Calculated properties

At the hybrid DFT (HSE06) level, a missing nitrogen atom with 2 added fluorine atoms near the Al$_{0.25}$Ga$_{0.75}$N(0001)/Al$_2$O$_3$ interface (depth 1.5 Å in the Al$_{0.25}$Ga$_{0.75}$N, Ga-polar (0001) face against Al$_2$O$_3$, interface 1) (remark: one site in one model; the defect moves or rebonds away from this site; this method missed its lab check) shows an isotropic H-1 hyperfine coupling of the atom with the most spin (charge state +2) of 1263.1 MHz.
According to hybrid DFT (HSE06), H interstitial near the o-HfO$_2$(100)/a-Al$_2$O$_3$ interface (distance to interface 1 = 3.6 Å, in a-Al$_2$O$_3$, CN(O) = 1 at q = +1, CN(Al) = 2 at q = -1) (remark: one site in one model; this method missed its lab check) has an isotropic H-1 hyperfine coupling of the atom with the most spin (charge state 0) of 1065.0 MHz.